Computed values

## orthorhombic Ca$_2$Ag$_5$Zn$_5$ (space group Pmmm, orthorhombic), strontium replacing calcium ($\mathrm{Sr_{Ca}}$) (next to 10 Ag and 8 Zn), substituted fraction x = 1/4
vdW-DF2 results
D(E) averaged from about 0.4 eV below to about 0.4 eV above E$_F$: 0.433 states/eV per atom

## brownmillerite Ca$_2$Al$_2$O$_5$, tantalum replacing aluminum ($\mathrm{Ta_{Al}}$) (4-fold site), substituted fraction x = 1/8
DFT-r2SCAN results
ΔE$_{sub}$: 3.96 eV

## orthorhombic Zr$_6$SeS$_3$ (space group Amm2, orthorhombic)
DFT-r2SCAN results
average volume per atom: 20.2 A^3/atom

## LiMgAs (space group F-43m)
PET-OMAD-S (machine-learned potential) results
isotropic shear modulus μ (Hill approximation): 33.93 GPa
Young's modulus (Voigt–Reuss–Hill average): 83.42 GPa
C11: 93.86 GPa
C12: 30.13 GPa
C44: 35.38 GPa
Poisson's ratio (Hill): 0.229

## cubic MnRhSb (space group F-43m, cubic)
WC results
magnetic moment per atom: 1.12 μ_B/atom
experimental value: saturation moment per atom 1.21 μB (C1_b half-Heusler)

## tetragonal WCu$_4$Al$_3$(110) surface (space group P4/mmm, tetragonal), d$_{slab}$ = 9.7 Å
HSEsol results
work function φ: 4.46 eV

## monoclinic La$_6$NO$_5$ (space group C2/m, monoclinic)
DFT-PBEsol results
softest optical mode frequency at q = 0 (negative if unstable): 108.9 cm⁻¹

## tetragonal LaIr$_4$Ge$_6$ (space group I-42m, tetragonal)
DFT (LDA) results
D(E) averaged from about 0.4 eV below to about 0.4 eV above E$_F$: 0.344 states/eV per atom